{"formula": "La2Ag2Sn", "sg": "P4/mbm", "xc": "r²SCAN", "resistivity × MFP, worst axis [×10⁻¹⁶ Ω m²]": 25.0}
{"formula": "strontium iridium copper silicide Sr2Ir2CuSi3", "sg": "Amm2", "xc": "r²SCAN", "resistivity × MFP, worst axis [×10⁻¹⁶ Ω m²]": 26.3}
{"formula": "La3YAg4", "sg": "P4/mmm", "xc": "r²SCAN", "resistivity × MFP, worst axis [×10⁻¹⁶ Ω m²]": 16.9}
{"formula": "Sr-Ni-Rh-Ga compound SrNi2RhGa4", "sg": "R-3m", "xc": "r²SCAN", "resistivity × MFP, worst axis [×10⁻¹⁶ Ω m²]": 45.5}
{"formula": "V-Fe compound VFe8", "sg": "I4/mmm", "xc": "r²SCAN", "resistivity × MFP, worst axis [×10⁻¹⁶ Ω m²]": 12.2, "degree of transport spin polarisation [%]": 22}
{"formula": "scandium titanium aluminum nitride ScTi2AlN", "sg": "P4/mmm", "xc": "r²SCAN", "resistivity × MFP, worst axis [×10⁻¹⁶ Ω m²]": 13.4}
{"formula": "Zr-In-Al compound Zr6InAl", "sg": "P4/mmm", "xc": "r²SCAN", "resistivity × MFP, worst axis [×10⁻¹⁶ Ω m²]": 17.6}
{"formula": "lanthanum tin antimonide La3SnSb2", "sg": "Immm", "xc": "r2SCAN+rVV10", "resistivity × MFP, worst axis [×10⁻¹⁶ Ω m²]": 39.3}